{"formula": "OH adsorbed on bare θ-TaN(0001), ending in Ta", "case": "coverage 1.12 per nm², intact", "xc": "vdW-DF2", "remark": "the surface is metastable, as it has a lower form; at best metastable, as a reacted form is lower in r2SCAN+rVV10", "minimum O-Ta distance between adsorbate O and surface Ta [Å]": 2.23}